## CsBa2CoO4 (space group Cmcm)
r2SCAN+U results
net magnetic moment: 0.00 μB per atom

## Ac2Na3PuTe6 (space group C2/m)
r2SCAN+rVV10 results
net magnetic moment: 0.42 μB per atom

## Co8InZr3 (space group P3m1)
r²SCAN results
net magnetic moment: 0.87 μB per atom

## CeOS2Sb (space group P2_1/m)
r2SCAN+rVV10 results
net magnetic moment: 0.16 μB per atom

## IrLi8O6 (space group R-3)
r²SCAN results
net magnetic moment: 0.00 μB per atom

## Cl5KTl2V (space group Immm)
r2SCAN+U+rVV10 results
net magnetic moment: 0.00 μB per atom

## AlIrNiTi (space group F-43m)
r²SCAN results
net magnetic moment: 0.00 μB per atom

## Zn3Zr4 (space group I4/mmm)
r²SCAN results
net magnetic moment: 0.08 μB per atom

## CeNiRbS3 (space group Cmcm)
r2SCAN+rVV10 results
net magnetic moment: 0.00 μB per atom

## TaFeRuZn (space group F-43m)
r²SCAN results
net magnetic moment: 0.00 μB per atom

## FeNi3Zn2 (space group P4/mmm)
r²SCAN results
net magnetic moment: 0.00 μB per atom

## Co2MnTe3 (space group P2_1/m)
r2SCAN+rVV10 results
net magnetic moment: 0.00 μB per atom

## Nb2Ta2Ti3 (space group C2/m)
r²SCAN results
net magnetic moment: 0.00 μB per atom

## MgFe2Cl8 (space group C2/m)
r2SCAN+U+rVV10 results
net magnetic moment: 0.00 μB per atom

## Fe5NiV6 (space group Immm)
r²SCAN results
net magnetic moment: 0.10 μB per atom

## O6Ra3Tc (space group C2/m)
r²SCAN results
net magnetic moment: 0.00 μB per atom